DFT results

At the r2SCAN on HSE06 geometries level, interstitial C in alpha-Al2O3 [R-3c] (charge +1, spin 1/2, about C1 symmetry, nucleus: O with 4 Al at 1.86 to 1.91 Å, 2.36 Å from the atom with the most spin) (remark: this charge is never the stable one; the sign means little, as η is near 1) shows a quadrupole coupling eQVzz/h of ¹⁷O of 2.89 MHz. At the ωB97M-V/C-PCM//B3LYP-D4 level, the aqueous cleavage of the Sn-O bond of Sn(OH)3-OSn(OH)3 (a cluster model of SnO2) by acid hydrolysis with H3O⁺ (3 further explicit waters, etchant at 1 mol/L, hydrolysis) (remark: this method missed its lab check; the metal has fewer neighbors than in many solids, so may react far more easily than its film; the metal may hold too few waters; ωB97M-V's barriers on metals are below measured ones; forms with a further bridge, which can be much lower, were left out) shows a Gibbs energy barrier at 25 °C (largest rise from the reactants or any minimum reached first) of 54.6 kJ/mol and a log10 of the Eyring rate per bond in s⁻¹ (25 °C, 1 mol/L of etchant) of 3.2. According to r2SCAN+rVV10, the reaction Ge-H* + GeH4 → Ge-GeH3* + H2 on Ge(100) (2×1) reconstructed surface with every dimer atom capped by one H (1.28 nm² cell) (remark: not checked against measurements; other bonds change too) has a reaction energy (from the separated reactants to the adsorbed products) of -0.46 eV, a reaction energy (from the separated reactants to the separated products) of -0.43 eV and a desorption energy of the gaseous product of 0.03 eV. According to hybrid DFT (HSE06), a C dangling bond (backed by three Si, a C adatom over a second-layer C) near the interface of SiO2 on the polar faces of 4H-SiC (model 2) (0.4 Å into the amorphous SiO2 from interface 1, the Si face, (0001), of 4H-SiC against SiO2) (remark: one site in one model; this method missed its lab check) has a transition level above valence band of 4H-SiC (+1/0) of 2.53 eV, a transition level below conduction band of 4H-SiC (+1/0) of 0.61 eV, a transition level above valence band of amorphous SiO2 (+1/0) of 4.79 eV and a transition level below conduction band of amorphous SiO2 (+1/0) of 2.69 eV. At the PBE0-D3(BJ)//ωB97X-D3(BJ) level, the gas-phase dissociative electron attachment e⁻ + SnH(OMe)3 → Sn(OMe)3 + H⁻ (remark: not checked against measurements) shows a thermochemical threshold energy at 0 K of 2.23 eV. According to scalar-relativistic r2SCAN, the isolated neutral Na–W diatomic system (lowest electronic state found, relative to the separate atoms) (remark: not checked against measurements; lacks spin-orbit coupling, which matters here) has an interaction energy (0.9 Å apart) of 144.3 eV, an interaction energy (1 Å apart) of 95.47 eV, an interaction energy (1.1 Å apart) of 63.39 eV, an interaction energy (1.2 Å apart) of 41.84 eV, an interaction energy (1.3 Å apart) of 28.03 eV and an interaction energy (1.4 Å apart) of 19.17 eV. According to r2SCAN ΔSCF on r2SCAN+rVV10 geometries, a surface Ga atom (bonded to 3 As, and to O of the adsorbate; 0.5 Å below the adsorbate-free surface's top heavy atom) beside intact adsorbed MeOH on bare GaAs(110) surface (coverage 0.74 per nm²) (remark: its lab check passed, but had no case like this; its calibration, in a metal, may not carry over) has a core-level Ga 2p3/2 binding energy (from the vacuum level of the adsorbate-free surface, calibrated to one measured line) of 1122.01 eV. According to PBEsol on r2SCAN+rVV10 geometries, a slab model of the orthorhombic Pca21 ZrO2 (101) surface (free-standing, 8 cation layers) (polar axis c, in-plane lattice relaxed, with areas as cut, bare, faces named by its polarization as cut) (remark: not checked against measurements) has an energy of the crystal that it was cut from relative to the bulk monoclinic (P21/c) phase of 52.3 meV per cation. At the PBEsol ΔSCF on r2SCAN+rVV10 geometries level, a surface Ti atom (bonded to 12 Ti; 2.2 Å below the surface's top heavy atom; one of 16 alike) of bare Ti(0001) (remark: its lab check passed, but had no case like this) shows a core-level Ti 2p3/2 binding energy (from the Fermi level, calibrated to one measured line) of 453.70 eV and a core-level Ti 2p3/2 binding-energy shift (relative to the substrate's own line) of -0.04 eV. According to r2SCAN+rVV10, the reaction B(CH3)3(g) → B(CH3)2* + CH3* (dissociative adsorption) at the two atoms of one dimer (bare Si and bare Si) on (001)-oriented Si with an otherwise H-saturated 2×1 surface reconstruction (2.36 nm² cell) has a zero-point correction to the activation barrier (from the adsorbed state) of -0.02 eV, a zero-point correction to the transition-state energy (relative to the separated reactants) of 0.02 eV, a zero-point correction to the adsorption energy before reaction of 0.04 eV and a zero-point correction to the reaction energy (from the separated reactants to the product) of 0.03 eV. At the B2GP-PLYP-D3(BJ)//ωB97X-D3(BJ) level, gaseous butyrolactone (name: γ-butyrolactone) shows a vertical ionization energy of 10.36 eV and an adiabatic ionization energy of 9.99 eV. At the DD-RSH-CAM level, a substitutional C impurity at the O site (C_O) in HfSiO4 [I41/amd] shows a highest stable charge of 6 e and a lowest stable charge of -2 e.